Calculated properties

Crystal & Space group & Theory & Result \\
\hline
CaGe3Se4 & Pm & DFT (r2SCAN) & 4s orbital population per Ge atom (occupied states) 1.9; germanium 4s band centre (filled states only, valence band top at zero) -7.26 eV; 4p orbital population per Ge atom (occupied states) 2.0; 4p orbital population per Se atom (occupied states) 4.6; selenium 4p band centre (filled states only, valence band top at zero) -3.24 eV \\
Tl2FeTiO6 & R3 & r2SCAN+U & 3d orbital population per Ti atom (occupied states) 1.9; normalized first moment of the occupied Ti 3d projected density of states about E_F -4.74 eV; 2p orbital population per O atom (occupied states) 5.0; normalized first moment of the occupied O 2p projected density of states about E_F -4.03 eV \\
tetragonal AlScY2C & P4/mmm, tetragonal & DFT (r2SCAN) & 2p orbital population per C atom (occupied states) 3.4; normalized first moment of the occupied C 2p projected density of states about E_F -2.04 eV \\
U4RuPt & P1 & DFT (r2SCAN) & 5d orbital population per Pt atom (occupied states) 8.5; normalized first moment of the occupied Pt 5d projected density of states about E_F -4.30 eV \\
hexagonal GaNi3LaB & P6/mmm, hexagonal & DFT (r2SCAN) & 4s orbital population per Ga atom (occupied states) 1.1; normalized first moment of the occupied Ga 4s projected density of states about E_F -7.19 eV; 4p orbital population per Ga atom (occupied states) 2.3; normalized first moment of the occupied Ga 4p projected density of states about E_F -3.35 eV; 2p orbital population per B atom (occupied states) 2.7; normalized first moment of the occupied B 2p projected density of states about E_F -4.19 eV \\
HfAg3Zn12 & P4/mmm & DFT (r2SCAN) & 5d orbital population per Hf atom (occupied states) 4.2; normalized first moment of the occupied Hf 5d projected density of states about E_F -2.10 eV; 4d orbital population per Ag atom (occupied states) 9.8; normalized first moment of the occupied Ag 4d projected density of states about E_F -5.71 eV; 3d orbital population per Zn atom (occupied states) 10; normalized first moment of the occupied Zn 3d projected density of states about E_F -7.82 eV \\
tetragonal Ru4TaZr5 & P4/mmm, tetragonal & DFT (r2SCAN) & 4d orbital population per Zr atom (occupied states) 2.9; normalized first moment of the occupied Zr 4d projected density of states about E_F -2.56 eV; 5d orbital population per Ta atom (occupied states) 4.0; normalized first moment of the occupied Ta 5d projected density of states about E_F -1.53 eV; 4d orbital population per Ru atom (occupied states) 7.4; normalized first moment of the occupied Ru 4d projected density of states about E_F -2.67 eV \\
CaMnRuO6 & P312 & r2SCAN+U & 3d orbital population per Mn atom (occupied states) 4.8; normalized first moment of the occupied Mn 3d projected density of states about E_F -4.25 eV; 4d orbital population per Ru atom (occupied states) 5.4; normalized first moment of the occupied Ru 4d projected density of states about E_F -4.82 eV; 2p orbital population per O atom (occupied states) 4.9; normalized first moment of the occupied O 2p projected density of states about E_F -3.20 eV \\
monoclinic LiZrO5P & C2/c, monoclinic & DFT (r2SCAN) & 4d orbital population per Zr atom (occupied states) 1.7; zirconium 4d band centre (filled states only, valence band top at zero) -3.13 eV; 3p orbital population per P atom (occupied states) 1.0; phosphorus 3p band centre (filled states only, valence band top at zero) -5.23 eV; 2p orbital population per O atom (occupied states) 5.0; oxygen 2p band centre (filled states only, valence band top at zero) -2.51 eV \\
rhombohedral Rh2Ni7Y3 & R-3m, rhombohedral & DFT (r2SCAN) & 4d orbital population per Y atom (occupied states) 2.2; normalized first moment of the occupied Y 4d projected density of states about E_F -2.66 eV; 3d orbital population per Ni atom (occupied states) 8.8; normalized first moment of the occupied Ni 3d projected density of states about E_F -1.93 eV; 4d orbital population per Rh atom (occupied states) 8.4; normalized first moment of the occupied Rh 4d projected density of states about E_F -2.66 eV \\
C12H8N2O4S2 & C2/c & r2SCAN+rVV10 & 2p orbital population per N atom (occupied states) 1.9; nitrogen 2p band centre (filled states only, valence band top at zero) -7.80 eV; 3p orbital population per S atom (occupied states) 3.8; sulfur 3p band centre (filled states only, valence band top at zero) -2.80 eV \\
monoclinic antimony sulfate & P21/c, monoclinic & DFT (r2SCAN) & 5s orbital population per Sb atom (occupied states) 1.8; antimony 5s band centre (filled states only, valence band top at zero) -5.75 eV; 5p orbital population per Sb atom (occupied states) 1.3; antimony 5p band centre (filled states only, valence band top at zero) -4.94 eV; 3p orbital population per S atom (occupied states) 1.2; sulfur 3p band centre (filled states only, valence band top at zero) -6.46 eV \\